Simulation summary

the reaction SiH2Cl2* → SiH2Cl* + Cl* on Si-terminated MnP-type RhSi(011) (axes b < a < c) precovered with 4.4 PF3 per nm², 1.58 nm² cell by RPBE//rev-vdW-DF2 => reverse activation barrier from the separately adsorbed products 1.65 eV, energy of the transition state relative to the gas-phase reactant 2.71 eV
amorphous Ga-Zn-O with Ga:Zn = 1:1, O atom (neighbours Ga at 1.83 Å (which has 4 O), Ga at 1.87 Å (4 O), Zn at 1.93 Å (3 O); 2.88 Å from the defect) at an O vacancy holding two H (charge 0; as two H on metals; the missing O was bonded to 2 Ga and 1 Zn; nearest metals Ga at 1.8 Å, Ga at 2.1 Å, Zn at 2.1 Å, Ga at 3.5 Å and Zn at 3.7 Å) by r2SCAN meta-GGA (remark: not checked against measurements; a learned potential made the glass; with the core hole its sign may differ) => initial-state O 1s binding-energy shift (relative to its element's mean in the defect-free film) 0.27 eV, initial-state O 1s binding-energy shift (relative to the same atom without the defect) 0.35 eV
HfZrO4 (space group Pc), S on O's site, on the O site with 2 Hf + 2 Zr neighbours at a mean 2.19 Å, net spin 1 μB at charge +5 and 0 μB at charge +4, in a metastable form at charge +5 by HSE06 hybrid DFT (remark: it has rearranged away from the named sites; one charge is never the lowest (negative U); an unsure charge correction; a lower structure may be missing; the host itself traps this carrier about as well) => transition level above valence band (+5/+4) 0.15 eV, transition level below conduction band (+5/+4) 5.47 eV
bare (10-10) surface of GaN, ordered monolayer of the thiol C4H10S (R-SH → RS* + H*, R = butyl, H* on a surface anion) by optB88-vdW on rev-vdW-DF2 geometries (remark: this kind of calculation missed its lab check) => packing density with the lowest energy per molecule (out of 2.43, 3.04 and 4.06) 3.04 molecules/nm²
bare Rh(111) surface, band of the symmetric Rh-O stretch of O bonded to three Rh (2 modes per cell) at the reacting site after the step O2 → O* + O* (O2 dissociates at its O-O bond), computational cell 1.0 nm² in area by GGA-PBEsol (remark: such values missed their lab check in r2SCAN+rVV10; the product may have lower forms) => harmonic wavenumber (intensity-weighted mean) 540 cm-1
amorphous InGaZnO_x (In/Ga/Zn molar ratio 2/1/2), Zn atom (bonded to 4 O; to 5 O without the defect; 2.20 Å from the defect) at an O vacancy with one H 2.9 Å away (charge -1; as H on metal; the missing O was bonded to 2 Ga and 1 Zn; the metals nearest to the vacant site are In at 2.1 Å, In at 2.1 Å, Zn at 2.2 Å, Zn at 3.3 Å and Ga at 3.4 Å) by r2SCAN meta-GGA (remark: not checked against measurements; a learned potential made the glass; it may ionize in a larger cell; metals trap two of the electrons, and in HSE06 such forms are almost never as stable as charge +1; includes a lasting rearrangement of the glass; without the cell's charged background, about 0.2 eV higher per unit of positive charge; with the core hole its sign may differ) => initial-state Zn 1s binding-energy shift (relative to its element's mean in the defect-free film) 0.10 eV, initial-state Zn 1s binding-energy shift (relative to the same atom without the defect) 0.64 eV
CuAl2 (copper dialuminide) (space group I4/mcm), Ta randomly substituted for Al, Al-site fraction 4%, overall site fraction 2.9/100, no phonons, direction-averaged by r2SCAN + Kubo-Greenwood on PBEsol geometries => residual resistivity 40.3 μΩ cm, residual resistivity per defect concentration 14 μΩ cm per % of sites
the aqueous cleavage of the Si-H bond of Si-H at a corner of a ten-atom cage cut from silicon and capped with H, as on a (111) face (a cluster model of silicon) by HF2⁻ with NH4⁺, 3 further explicit waters, etchant at 1 mol/L, its parts already together, direct path with no adduct by PBE0-D3(BJ)/SMD//B3LYP-D4 (remark: this method missed its lab check) => Gibbs energy of the reactant complex relative to the separated reactants (25 °C) 26.9 kJ/mol, Gibbs energy of the transition state relative to the separated reactants (Si-F forms, Si-H breaks and H transfer, 25 °C) 120.2 kJ/mol, Gibbs energy of the product complex relative to the separated reactants (25 °C) 1.7 kJ/mol
reaction Ir(cod)(Cp)* → Ir(cyclo[CCH2CH2CHCHCH2CH2CH])(Cp)* + H* on Ir(111) precovered with 5.6 CO per nm², 1.61 nm² cell, cod: 1,5-cyclooctadiene by harmonic transition-state theory on rev-vdW-DF2 (remark: this method missed its lab check on clean surfaces' barriers; any barrier to entering the layer is left out; may be too fast, as any rise to the separated fragments isn't counted) => log10 of the reaction probability per collision from the gas (300 °C, if the layer doesn't block it) -1.0
4H-SiC (space group P63mc), P on Si's site next to a vacancy of C, on the quasi-cubic site of C and the quasi-cubic site of Si, net spin 1 μB at charge +2 and 0 μB at charge +1, in a metastable form at charge +1 by DD-r2SCAN (remark: such values missed their lab check) => relaxation energy (charge +2, from the geometry of charge +1) 0.46 eV, Huang Rhys factor (charge +2, from the geometry of charge +1) 8.9, effective phonon energy (charge +2, along the +2/+1 configuration coordinate) 46 meV, relaxation energy (charge +1, from the geometry of charge +2) 0.46 eV, Huang Rhys factor (charge +1, from the geometry of charge +2) 8.5, effective phonon energy (charge +1, along the +2/+1 configuration coordinate) 47 meV
amorphous In-Ga-Zn oxide (In:Ga:Zn = 4:1:1), O atom (neighbours Ga at 1.91 Å (which has 3 O), In at 2.20 Å (6 O), In at 2.22 Å (5 O), In at 2.31 Å (6 O); 2.61 Å from the defect) at an O vacancy with one H 3.5 Å away (charge -1; as H on metal; the missing O was bonded to 2 In and 1 Ga; the metals nearest to the vacant site are In at 1.7 Å, In at 1.8 Å, In at 2.1 Å, In at 3.0 Å and In at 3.6 Å) by LAK ΔSCF on r2SCAN geometries (remark: not checked against measurements; a learned potential made the glass; it may ionize in a larger cell; metals trap two of the electrons, and in HSE06 such forms are almost never as stable as charge +1; without the cell's charged background, about 0.2 eV higher per unit of positive charge) => core-level O 1s binding-energy shift (relative to its element's mean in the defect-free film) 0.13 eV
the gas-phase protolysis Ru(C2H5)Cp(CO)2 + CH3SH → Ru(CH3S)Cp(CO)2 + C2H6 by ωB97X-D3(BJ) => Ru-S distance (new bond in the first product) 2.37 Å, Ru-S Mayer bond order (new bond in the first product) 0.98, Hirshfeld charge on the Ru in the first product 0.31 e, H-C distance (new bond in the second product) 1.10 Å, H-C Mayer bond order (new bond in the second product) 0.98